DFT results

Cu3TaTe2Se2 in Cmm2 by ensemble Monte Carlo (on r²SCAN's valleys corrected by HSE06) => drift velocity of electrons in an electric field of 100 kV/cm 0.24 10⁷ cm/s
ordered Mg0.5Zn0.5GeAs2 in I-4, No. 82 by ensemble Monte Carlo (on r²SCAN's valleys corrected by HSE06) => drift velocity of electrons in an electric field of 100 kV/cm 0.53 10⁷ cm/s